Sb4Te3Se3 (No. 8) by vdW-DF-cx → magnetization M 0.00 μB per atom
Mg6GeO8 (No. 225) by HSE06 → magnetization M 0.00 μB per atom
WFeO4Cl (No. 129) by r2SCAN+U+rVV10 → magnetization M 0.00 μB per atom
TiAuAl (P63/mmc) by r2SCAN → magnetization M 0.00 μB per atom
ZrPbF6 (No. 67) by r2SCAN → magnetization M 0.00 μB per atom
Ga4Co3Mn (No. 123) by r2SCAN → magnetization M 0.27 μB per atom
SnZnAsP (No. 24) by r2SCAN+rVV10 → magnetization M 0.00 μB per atom
BaNa2S2 (No. 164) by r2SCAN+rVV10 → magnetization M 0.00 μB per atom
Be2C (No. 225) by r2SCAN → magnetization M 0.00 μB per atom
IrLaO3 (No. 62) by r2SCAN → magnetization M 0.00 μB per atom
Zr3GeO8 (No. 121) by r2SCAN → magnetization M 0.00 μB per atom
NiCu2TeO6 (No. 73) by r2SCAN+U → magnetization M 0.00 μB per atom
PtNa2Te2 (No. 36) by r2SCAN+rVV10 → magnetization M 0.00 μB per atom
Ga2Rh5As (No. 55) by r2SCAN → magnetization M 0.00 μB per atom
Ta2MnAl3 (Cmcm) by r2SCAN → magnetization M 0.00 μB per atom
La5Sb4S (No. 166) by r2SCAN → magnetization M 0.00 μB per atom
Al5O6(BO3) (Cmc21) by r2SCAN → magnetization M 0.00 μB per atom
TiSe (P-6m2) by r2SCAN → magnetization M 0.00 μB per atom
forsterite (Mg2SiO4) by r2SCAN+rVV10 → magnetization M 0.00 μB per atom
Fe2CoAl2B2 (Cmmm) by r2SCAN (remark: the magnetic order is undecided) → magnetization M 0.00 μB per atom
Fe3MnMg2 (No. 166) by r2SCAN → magnetization M 0.00 μB per atom
NiBi2O6 (No. 136) by r2SCAN+U → magnetization M 0.00 μB per atom
Y2CaO4 (No. 62) by r2SCAN → magnetization M 0.00 μB per atom
maleevite (BaSi2B2O8) by r2SCAN → magnetization M 0.00 μB per atom
NaNbO2 (P63/mmc) by r2SCAN+rVV10 → magnetization M 0.00 μB per atom
Ru2YB2 (No. 70) by r2SCAN → magnetization M 0.00 μB per atom
alpha-V2CuO6 by r2SCAN+U+rVV10 → magnetization M 0.00 μB per atom
Co3CaSi2 (No. 74) by r2SCAN → magnetization M 0.00 μB per atom
SrV4O8 (C2/m) by HSE06 (remark: the magnetic order is undecided) → magnetization M 0.46 μB per atom
Ca3Te2O6Br2 (No. 12) by r2SCAN+rVV10 → magnetization M 0.00 μB per atom
Y4Co (Fdd2) by r2SCAN (remark: the magnetic order is undecided) → magnetization M 0.17 μB per atom
CdBaS2 (No. 62) by r2SCAN+rVV10 → magnetization M 0.00 μB per atom